First-principles data

Calculations on Ge1 Nb3 V2 (space group Cmmm) with OFR2 (remark: doubtful: it includes the strain energy of another functional's geometry) yield a mixing energy relative to V₅Ge and Nb₅Ge in the Cmmm structure of 47.57 meV/atom.

Calculations on C1 Si4 Sn1 (space group Imm2) (external pressure of 8 GPa) with r2SCAN meta-GGA yield a density of electronic states g(E) within roughly 0.2 eV on either side of the Fermi level of 0.213 states/eV per atom.

Calculations on InCuSb2 (space group Cmmm) with HSE06 hybrid DFT (remark: doubtful) yield an avg. Fermi velocity vF of 9.377 10⁵ m/s.

Calculations on Al6 Y1 Zr2 (space group P6/mmm) with DFT (PBEsol) yield a cell volume per atom of 18 A^3/atom.

With TASK, we obtain for Hg6 Se5 Te1 (space group P3m1) a calculated band gap of 0.0 eV.

With SevenNet-l3i5 (machine-learned potential), we obtain for O2 Sr1 Zn1 (space group P4/mmm) an elastic tensor component C44 of 35.16 GPa, a Poisson's ratio νH in the Hill approximation of 0.282, a polycrystalline longitudinal sound velocity of 5.498 km/s, an aggregate shear-wave velocity VS of 3.031 km/s and a Debye temperature from elastic constants of 415.5 K.

With DFT (PBEsol), we obtain for Li2 S2 Se2 Sn1 Zn1 (space group C2) an isotropic shear modulus μ (Hill approximation) of 16.92 GPa, an E_VRH of 44.65 GPa, a highest Γ-point phonon frequency of the simulation cell of 389.8 cm⁻¹, a Poisson's ratio νH in the Hill approximation of 0.320, a polycrystalline longitudinal sound velocity of 4.039 km/s and an aggregate shear-wave velocity VS of 2.080 km/s.

With DFT-LDA, we obtain for Hf2CoPtGe2 (space group P3m1) a density of electronic states g(E) within roughly 0.2 eV on either side of the Fermi level of 0.485 states/eV per atom.

Calculations on InBiTa2O8 (space group P-1) (-0.8% biaxial strain in the (001) plane) with r2SCAN meta-GGA (remark: without LO-TO splitting) yield a highest phonon wavenumber at q = 0 (without LO–TO splitting) of 871 cm⁻¹.

With SCAN0, we obtain for Cd1 La2 O6 Si1 (space group R3̄) a calculated lowest direct band-gap energy E_dir of 6.995 eV.

Calculations on Cs1 F6 Hg1 Y1 (space group P312) (uniaxial strain ε = +1% along [0001]) with r2SCAN meta-GGA yield a cell volume per atom of 23 A^3/atom.

Calculations on Al2 As1 Sb1 (space group P4̄m2) with SCAN+rVV10 yield a cell volume per atom of 26 A^3/atom.

Calculations on Ba1 Br1 Cl1 H1 (space group Pm) (biaxially strained by +1% in the (001) plane) with HSE06 hybrid DFT yield a calculated band gap of 6.2 eV.

With DFT (PBEsol), we obtain for Al5 Sn1 (space group Cmmm) (at the lattice parameters of Al₅Ge) a λ of 0.494 and an electronic MFP λe (T = 300 K) of 15.51 nm.

With DFT (PBEsol), we obtain for In1 O6 Sc3 (space group R3̄) an elastic tensor component C33 of 248.9 GPa, an elastic tensor component C44 of 72.05 GPa, a Poisson's ratio νH in the Hill approximation of 0.319, a polycrystalline longitudinal sound velocity of 7.535 km/s, an aggregate shear-wave velocity VS of 3.882 km/s and a Debye temperature from elastic constants of 563.0 K.

With HSE06 hybrid DFT, we obtain for C1 Hf2 (space group P3̄1m) a formation enthalpy of -0.6 eV/atom.

Calculations on Fe6 Si1 Zn1 (space group P4/mmm) with r2SCAN meta-GGA (remark: doubtful: it relaxed to a cell whose proportions differ from the given one's by over 8%) yield a density of electronic states g(E) within roughly 0.2 eV on either side of the Fermi level of 0.498 states/eV per atom, a spin polarization near the Fermi level of -28.30 %, an isotropic shear modulus μ (Hill approximation) of 60.96 GPa, an E_VRH of 163.9 GPa, an elastic tensor component C11 of 233.3 GPa and an elastic tensor component C12 of 138.6 GPa.

With HSE06 hybrid DFT, we obtain for P2 Sc1 Ti1 (space group R3̄m) a calculated band gap of 0.0 eV.

With rSCAN, we obtain for MgTaSb (space group P4/nmm) a density of electronic states g(E) within roughly 0.2 eV on either side of the Fermi level of 0.625 states/eV per atom.

Calculations on In5 Ni4 Sn3 (space group P4̄3m) with OFR2 yield a formation enthalpy of -0.2 eV/atom.

Calculations on Au1 Co2 Mn1 N1 (space group P4/mmm) with PET-OMat-S (machine-learned potential) yield a cell volume per atom of 12 A^3/atom.

Calculations on KAs3 (space group I4/mcm) with HSE06 hybrid DFT yield a calculated band gap of 0.0 eV.

With HSE06 hybrid DFT, we obtain for Ag1 As1 Pt1 (space group F4̄3m) a formation enthalpy of 0.0 eV/atom.

With r2SCAN meta-GGA, we obtain for Ag1 Cu1 N2 O2 Sn2 (space group Pm) a lowest zone-center optical phonon frequency (negative if imaginary) of 49.10 cm⁻¹.

Calculations on Al2 Ge1 O8 Sc2 (space group C2/m) with DFT-LDA yield a conduction-band effective mass of 0.58 m₀.

Calculations on Ca1 Pt2 Ti2 (space group I4/mmm) with MS-B86bl yield a calculated band gap of 0.0 eV.

Calculations on H5 In1 K2 (space group P4/mmm) with r²SCAN+D3(BJ) yield a calculated lowest direct band-gap energy E_dir of 1.906 eV.

With r2SCAN meta-GGA, we obtain for eta-AuSn4 (space group Ccce) (+1.6% uniaxial strain along [001]) (remark: without LO-TO splitting) a highest phonon wavenumber at q = 0 (without LO–TO splitting) of 133 cm⁻¹.

With r2SCAN meta-GGA, we obtain for In2Al3PAs4 (space group I-4m2) (at 4 GPa) (remark: without LO-TO splitting) a highest phonon wavenumber at q = 0 (without LO–TO splitting) of 432 cm⁻¹.

Calculations on Zr2Ti2GeSi (space group P4mm) with HSE06 hybrid DFT (remark: without LO-TO splitting) yield a highest phonon wavenumber at q = 0 (without LO–TO splitting) of 353 cm⁻¹.

Calculations on Ba1 N2 Zn2 (space group P3̄m1) with HSE06 hybrid DFT yield a calculated band gap of 1.8 eV.

Calculations on Ba2HFBr2 (space group P-4m2) with vdW-DF2 yield a Debye temperature from elastic constants of 210.9 K.